First-principles data

At the r2SCAN level, HfZrS4 in P-4m2 (remark: without LO-TO splitting) shows a highest phonon wavenumber at q = 0 (without LO–TO splitting) of 387 cm^-1.
According to PET-OMat-S (machine-learned potential), Fe4Ni in C2/m (remark: without LO-TO splitting) has a highest phonon wavenumber at q = 0 (without LO–TO splitting) of 296 cm^-1.
At the PBEsol level, PbSbCl in P3m1 (remark: without LO-TO splitting) shows a highest phonon wavenumber at q = 0 (without LO–TO splitting) of 144 cm^-1.
At the PBEsol level, Cd4S3Se in P3m1 (remark: without LO-TO splitting) shows a highest phonon wavenumber at q = 0 (without LO–TO splitting) of 291 cm^-1.